{"compound": "Ti2CrAg", "space_group": "P4/mmm", "system": "(110) surface, 8.5 Å film", "method": "r2SCAN", "density of states within about 0.2 eV of the Fermi energy [states/eV per atom]": 0.939}